Computed values

With PBEsol on rescaled r2SCAN geometries, we obtain for cleavage through a sheet of Pt on Ta sites in the (10-10) plane of TaN [P-6m2] (WC-type structure, 2.95 Pt per nm² or 1 per 4 primitive cells of the plane, neutral cell, cut between atomic planes 1.70 Å apart, with N outermost on one side and Ta on the other) (remark: not checked against measurements; may be of another magnetic state) a change in the work of rigid separation from the pure host value, per platinum atom of -4.22 eV, a maximum traction under rigid separation (estimated at the r2SCAN peak-traction opening) of 43.0 GPa and a relative shift of the maximum traction from the pure-crystal value, estimated at the opening of maximum traction in r2SCAN of -31.6 %.